## ZnCdMgO3 (space group P3m1, No. 156), uniaxially strained by +4.5% along [0001], zero transverse strain
GW (G₀W₀@PBE) results
calculated VBM–CBM gap: 0.96 eV

## Cu2TlInSe4 (space group I-4), -1.2% uniaxial strain along [001]
DFT-PBE results
calculated VBM–CBM gap: 0.00 eV

## Bi5AsSe3Te3 (space group P3m1, No. 156), (0001) biaxial strain, ε_∥ = +3%, ε_⊥ = 0
DFT-HSE06 results
remark: doubtful: the k-points may have missed a band edge, or a crossing of bands
calculated VBM–CBM gap: 0.33 eV

## ferroelectric orthorhombic HfO2
HSE06@PBE results
calculated VBM–CBM gap: 6.30 eV
lab value: HfO2 (phase not stated): band gap = 5.8 eV (approximate)

## TaY3O7 (space group C222_1, No. 20), [010]–[001] shear strain: +2.25%
DFT-PBEsol results
calculated VBM–CBM gap: 3.54 eV

## AlInAsSb (space group R3m, No. 160)
DFT-HSE06 results
calculated VBM–CBM gap: 0.77 eV

## VTi2TaSi4 (space group Pmmm, No. 47), (001) biaxial strain, ε = -3.6%
WC results
calculated VBM–CBM gap: 0.00 eV

## Nb2LiKO6 (space group R3, No. 146)
HSE06@PBE results
calculated VBM–CBM gap: 5.98 eV

## Co3MnLi4O8 (space group R-3m, No. 166), (0001) biaxial strain, ε = -1%
DFT-HSE06 results
calculated VBM–CBM gap: 0.00 eV

## AlInCo4Fe2 (space group R-3m, No. 166), (0001) biaxial strain, ε_∥ = +3.6%, ε_⊥ = 0
DFT (LDA) results
calculated VBM–CBM gap: 0.00 eV

## NbCrN2 (space group Imma, No. 74)
DFT-HSE06 results
calculated VBM–CBM gap: 0.00 eV

## CaK2C2O6 (space group R-3m, No. 166), (0001) biaxial strain, ε = -1%
DFT-PBE results
calculated VBM–CBM gap: 4.34 eV

## Al4Se3S (space group P3m1, No. 156), (0001) biaxial strain, ε = +1.5%
PBE0@PBE results
calculated VBM–CBM gap: 2.50 eV

## CdHgSTe (space group Pmm2), +2% biaxial strain in the (001) plane
PBE0 results
calculated VBM–CBM gap: 1.27 eV

## SnCuAg2 (space group P2_1/m, No. 11), (001) biaxial strain, ε = +3%
DFT-PBE results
calculated VBM–CBM gap: 0.00 eV

## tetragonal YOCl (space group P4/nmm), +4.5% biaxial strain in the (110) plane, other dimensions held
HSE06@PBE results
calculated VBM–CBM gap: 6.44 eV